First-principles data

compound, space group, system, method, remark, calculated bandgap energy [eV], measured
Ga₄AlSb₅, Imm2, -, r2SCAN0, -, 1.88, "Al0.2Ga0.8Sb (alloy, F-43m): band gap 0.94 eV (300 K, cast ingot, p-type 8.6e17 to 2.8e18 cm-3, optical)"
AgCd₂InS₄, I4̄2m, at 3 GPa, HSE06, -, 1.83, -
LaBiO4, C2/c, -, DD-r2SCANH, -, 3.01, -
MgHfGeO₅, Cmc2₁, -, DD-r2SCANH, -, 6.90, -
Ta₃Sn₂PbSe₆, P6̄2m, -, MS-PBEl, -, 0.00, -
cubic magnesium germanide, -, -, PBEsol, doubtful: the gap is so narrow that the bands may be crossed or inverted, 0.08, "band gap 0.57 eV (CaF2 type, indirect, optical)"
LiS, P-1, -, r2SCANh, -, 2.74, -
Ga₃AlBN₅, R3m, -, LDA, -, 2.51, -